crystal  case  method  remark  result
a Si dangling bond (backed by three C) near the interface of SiO2 on 4H-SiC(11-20)  0.8 Å into the 4H-SiC from interface 1, total charge 0, reaction: Si-H + HF → Si-F + H2  r²SCAN+rVV10  one path at one site in one model; not checked against measurements  forward barrier 1.96 eV; reverse barrier 1.42 eV; reaction energy (final less initial state) 0.54 eV
near-interface Ge dangling-bond defect backed by one Ge and two Si at SiO2 on relaxed Si0.75Ge0.25(001)  1.4 Å into the Si0.75Ge0.25 from interface 1, total charge 0, reaction: Ge• + HF → Ge-F + H  r2SCAN  one path at one site in one model; the released atom ends up bonded, not free; not checked against measurements  forward barrier 1.66 eV; reverse barrier 1.12 eV; reaction energy (final less initial state) 0.54 eV
a Si dangling bond (backed by three Si) near the interface of SiO2 on Si(001)  0.7 Å into the Si from interface 2, total charge 0, reaction: Si-F + H2O → Si-OH + HF  RPBE  one path at one site in one model; not checked against measurements  forward barrier 1.03 eV; reverse barrier 0.84 eV; reaction energy (final less initial state) 0.19 eV
unsaturated Ga bond with As_2O back-bonds near the interface of Al2O3 on cation-terminated In0.5Ga0.5As(001)  0.5 Å into the In0.5Ga0.5As from interface 1, the upper cation-terminated (001) face of In0.5Ga0.5As against Al2O3, total charge 0, reaction: among the atoms of Ga-H + HCl, a step that breaks Cl-H and forms In-Cl, Al-O and H-H  r2SCAN  one path at one site in one model; a more direct path may be much lower; the H2 is bound to the site; the start is hardly a minimum; not checked against measurements  forward barrier 0.02 eV